Computed values

With LAK on r2SCAN geometries, we obtain for an In atom (bonded to 5 O at 2.04 to 2.27 Å) in low-density amorphous InGaZnO4 (4.75 g/cm³) (defect-free, quenched sample 4) (remark: such values missed their lab check, which had only other elements; a learned potential made the glass) a ¹¹⁵In NQCC (C_Q) of 240 MHz.